Calculations on SrLu2O4 (strontium lutetium oxide) (No. 227) with PBEsol+D3(BJ) (remark: doubtful: it includes the strain energy of another functional's geometry) yield a formation energy of -3.45 eV per atom.